According to PBEsol, a (100) slab of Y3Sc2InN6 (C2/m) (15.0 Å film) has a CBM depth below vacuum of 2.98 eV.